[HSE06-D3(BJ) on r2SCAN+rVV10 geometries] bilayer of GaSe-type In2SSe (S-In-In-Se from the bottom) in AbbA BaaB stacking, stacking written from the bottom layer up, anion sites capitalized (remark: not checked against measurements): electrostatic potential step (vacuum above minus below) = 328.8 mV
[rev-vdW-DF2] parallel heterobilayer of CdCl₂ on ZrSe₂ with AbC AbC stacking, site letters run upward, cations lowercase and anions uppercase, layers constrained to equal in-plane lattice constants (remark: not checked against measurements): electrostatic potential step (vacuum above minus below) = 62.6 mV, interlayer shear mode of rigid layers = 16.4 cm-1, interlayer breathing mode of rigid layers = 31.4 cm-1